InAl2P2N in I-4m2 by DFT-LDA → transverse sound velocity vt of the polycrystalline aggregate 3.483 km s⁻¹, Debye temperature from elastic constants 447.5 K
MgAlSiN₃ in P2₁ by r2SCAN meta-GGA → me* 0.34 m0
Ag₂InBSe₄ in I4̄ by r2SCAN meta-GGA → calculated Eg 0.94 eV
NiAlGa in Amm2, on the lattice of NiZnGa by HSE06 hybrid DFT → calculated Eg 0.00 eV